{"formula": "a-InGaZnO4 obtained at a quenching rate of 270 K ps⁻¹", "case": "O atom (bonded to 1 In, 1 Ga and 1 Zn; 2.75 Å from the defect) at an O vacancy (charge +2; the missing O was bonded to 2 In and 2 Zn; nearest metals Zn at 1.6 Å, Zn at 1.9 Å, In at 2.5 Å, In at 2.6 Å and Ga at 3.0 Å)", "xc": "LAK on r2SCAN geometries", "remark": "such values missed their lab check; a learned potential made the glass; includes a lasting rearrangement of the glass; the sign means little, as η is near 1", "¹⁷O NMR quadrupolar coupling parameter C_Q [MHz]": -3.73}